DFT results

An O atom (bonded to 1 In, 1 Ga and 1 Zn; 3.39 Å from the defect) at an O vacancy (charge 0; the missing O was bonded to 2 In and 2 Zn; nearest metals In at 1.7 Å, Zn at 1.9 Å, In at 2.1 Å, Zn at 2.1 Å and Ga at 3.4 Å) in a-InGaZnO4 at a low density of 5.24 g/cm³ was studied in LAK on r2SCAN geometries (remark: such values missed their lab check; a learned potential made the glass; the sign means little, as η is near 1), where its ¹⁷O C_Q equals -3.05 MHz.